Al3ScCd2O8 (space group R-3m)
functional: MACE-MPA-0 (machine-learned potential)
c44: 54.62 GPa
Poisson's ratio from the Hill-averaged bulk and shear moduli: 0.322
polycrystalline longitudinal elastic wave velocity v_l: 7.016 km s⁻¹
polycrystalline transverse sound velocity: 3.597 km s⁻¹
Debye temperature from elastic constants: 533.3 K

rhombohedral Sb2Se3
functional: PET-OMAD-S+D3(BJ) (machine-learned potential)
c44: 38.17 GPa
Poisson's ratio from the Hill-averaged bulk and shear moduli: 0.297